Cs2Ni3S4 [P63/mmc] by DFT-r2SCAN -> lattice parameter along the a axis 5.847 Å, lattice parameter c 15.27 Å
MgCd3S3Se [Cm], neutral V_Cd center (next to 2 S and 2 Se), 48-atom supercell by DFT-HSE06 -> calculated largest eigenvalue gap in the neighborhood of the Fermi level 1.533 eV, total magnetization of the cell 2 Bohr magnetons, largest atomic spin magnetic moment 0.364 Bohr magnetons
Hf3Pd12Ag [P4/mmm], neutral Ag-on-Hf antisite (site 1 of 2), 32-atom cell by DFT-r2SCAN (remark: doubtful) -> DOS near E_F (about ±0.4 eV) 0.713 states/eV per atom
Ba2Au4AlGe3 [P-4m2], neutral Ge_Au center (site 3 of 3), 30-atom supercell by DFT-r2SCAN -> DOS near E_F (about ±0.4 eV) 0.404 states/eV per atom
Hf2TaMoSi2 [Pmn21], (100) surface, thickness t = 7.0 Å by r2SCAN+SOC -> calculated VBM–CBM gap 0.00 eV
Ba2MgP2 [Ibam], O_P center, on 1 of 12 sublattice sites by DFT-r2SCAN -> substitution energy E_sub -1.06 eV
CoNiW2P4 [P-3m1], neutral Ni_Co center, 32-atom supercell by HISS -> DOS near E_F (about ±0.4 eV) 0.212 states/eV per atom
Sc8P3S4O [R-3m], I substituting for S (site 1 of 2), 1 in 8 by DFT-r2SCAN -> substitution energy E_sub 2.34 eV